First-principles data

In experiments on SiS2 (orthorhombic, Ibam), the density is 2.04 g/cm³. According to HSE06, SiS₂ [No. 137] has a theoretical direct band gap of 3.23 eV, a crystallographic density Dx of 2.11 g/cm3 and a ΔE vs. competing phases of 98 meV per atom.
According to strained cells' stresses (r2SCAN), Ga₂GeS [No. 122] (temperature: 900, bands: hse06, carriers: holes, doping: 19) has a longitudinal elastic stiffness given to AMSET of 116 GPa.